Within r²SCAN+rVV10, the reaction Ru(PhEt)* + H2 → RuH(PhEt·H)* on AlN(0001), with NH2 on three in four of the top Al atoms and NH3 on the rest, carrying the product of Ru(PhEt)(Et-chd) → Ru(PhEt)* + Et-chd (1.00 nm² cell) (remark: a structure isn't fully relaxed; the polar slab has an unscreened field; the precursor's own reaction is doubtful) is found to have a H-C distance at the transition state (a bond that the reaction forms) of 1.23 Å, a Ru-H distance at the transition state (a bond that the reaction forms) of 1.62 Å, a H-H distance at the transition state (a bond that the reaction breaks) of 3.02 Å and a lower bound on the transition state's imaginary frequency of 346 cm-1. Within r²SCAN+rVV10, the reaction C8H18O3P* + H* → C8H18 + HO3P* at a full inhibitor layer of octylphosphonic acid (bound by OctPO3H2 + NH2* → PC8H18O3* + NH3; 4.3 per nm²) on a-Si3N4 with 4.3 NH2/nm² and 4.3 NH/nm² (1.16 nm² cell) (remark: one patch of a glass that a learned potential made; the slab has a lower form) is found to have a H-C distance at the transition state (a bond that the reaction forms) of 1.21 Å, a P-C distance at the transition state (a bond that the reaction breaks) of 2.07 Å, a N-H distance at the transition state (a bond that the reaction breaks) of 1.74 Å, a lower bound on the transition state's imaginary frequency of 533 cm-1 and a zero-point correction to the activation barrier of -0.18 eV. Within r²SCAN+rVV10, the reaction C4H10O3P* + H* → C4H10 + HO3P* at a full inhibitor layer of butylphosphonic acid (bound by BuPO3H2 + OH* → PC4H10O3* + H2O; 1.4 per nm²) on amorphous WO3 surface bearing 4.1 OH groups per square nanometer, a model of the native oxide on W metal (1.46 nm² cell) (remark: one patch of a glass that a learned potential made) is found to have a H-C distance at the transition state (a bond that the reaction forms) of 1.18 Å, a P-C distance at the transition state (a bond that the reaction breaks) of 1.94 Å, a O-H distance at the transition state (a bond that the reaction breaks) of 1.87 Å and a lower bound on the transition state's imaginary frequency of 398 cm-1. The reaction N-H* + Hf(MeCp)2Me(OMe) → N-Hf(MeCp)2(OMe)* + CH4 (Hf(MeCp)2Me(OMe) = methoxo(methyl)bis(methylcyclopentadienyl)hafnium) on α-cristobalite SiO2(101) with 4.9 NH2 per nm² (1.63 nm² cell) was studied in r²SCAN+rVV10 (remark: the slab has a lower form; the surface is metastable, as it has a lower form), where its H-C distance at the transition state (a bond that the reaction forms) equals 1.48 Å, its Hf-N distance at the transition state (a bond that the reaction forms) equals 2.30 Å, its N-H distance at the transition state (a bond that the reaction breaks) equals 1.22 Å, its Hf-C distance at the transition state (a bond that the reaction breaks) equals 2.67 Å and its lower bound on the transition state's imaginary frequency equals 1082 cm-1. Within r²SCAN+rVV10, the reaction O-H* + RuCp2 → O-Ru(C5H5)* + CpH (RuCp2 = bis(cyclopentadienyl)ruthenium) on Si(100)-(2×1), with one OH and one H on each dimer, and every OH on the same side of the row (1.18 nm² cell) is found to have a H-C distance at the transition state (a bond that the reaction forms) of 1.31 Å, a Ru-O distance at the transition state (a bond that the reaction forms) of 2.14 Å, a O-H distance at the transition state (a bond that the reaction breaks) of 1.29 Å, a Ru-C distance at the transition state (a bond that the reaction breaks, shortest of 5) of 2.16 Å, a Ru-C distance at the transition state (a bond that the reaction breaks, longest of 5) of 2.95 Å and a lower bound on the transition state's imaginary frequency of 1054 cm-1. Within r²SCAN+rVV10, the reaction C4H7O* + H2O → butanal + OH* at a full inhibitor layer of butanal (bound by butanal → C4H7O* + ½ H2; 5.6 per nm²) on TiN (100), bare (1.78 nm² cell) is found to have a H-C distance at the transition state (a bond that the reaction forms) of 1.26 Å, a O-H distance at the transition state (a bond that the reaction breaks) of 1.38 Å, a C-Ti distance at the transition state (a bond that the reaction breaks) of 4.10 Å, a O-Ti distance at the transition state (a bond that the reaction breaks) of 2.08 Å, a lower bound on the transition state's imaginary frequency of 568 cm-1 and a zero-point correction to the transition-state energy (relative to the separated reactants) of -0.04 eV. The reaction Ru(C6H6)(chd·H)* + H2 → RuH(C6H6)* + chd·H2 on a-Al2O3 at 7.2 OH nm⁻² with surface-bound O-Ru(C6H6)(chd·H)* from the Ru(C6H6)(chd) + O-H* step that moves H onto chd (1.11 nm² cell) was studied in r²SCAN+rVV10 (remark: one patch of a glass that a learned potential made; the slab has a lower form), where its H-C distance at the transition state (a bond that the reaction forms) equals 1.72 Å, its Ru-H distance at the transition state (a bond that the reaction forms) equals 1.55 Å, its H-H distance at the transition state (a bond that the reaction breaks) equals 1.83 Å and its lower bound on the transition state's imaginary frequency equals 286 cm-1. The reaction O-H* + AlMe3 → O-AlMe2* + CH4 (AlMe3 = trimethylaluminium) on disordered RuO2 on Ru(0001) with an OH density of 3.8 nm⁻² (ruthenium native-oxide model) (1.57 nm² cell) was studied in r²SCAN+rVV10 (remark: one patch of a glass that a learned potential made; the reference surface relaxed to a lower form), where its H-C distance at the transition state (a bond that the reaction forms) equals 1.40 Å, its Al-O distance at the transition state (a bond that the reaction forms) equals 1.81 Å, its O-H distance at the transition state (a bond that the reaction breaks) equals 1.23 Å, its Al-C distance at the transition state (a bond that the reaction breaks) equals 2.13 Å and its lower bound on the transition state's imaginary frequency equals 1110 cm-1.